First-principles data

underdense amorphous InGaZnO₄ of density 5.24 g/cm³, O atom (bonded to 2 Ga and 1 Zn; 3.66 Å from the defect) at an O vacancy holding two H (charge 0; as two H on metals; the missing O was bonded to 2 In and 1 Ga; nearest metals Ga at 1.8 Å, In at 2.3 Å, In at 2.4 Å, Ga at 3.2 Å and Ga at 3.4 Å) by HSE06 on r2SCAN geometries (remark: such values missed their lab check; a learned potential made the glass) → nuclear quadrupole coupling constant C_Q of ¹⁷O 5.48 MHz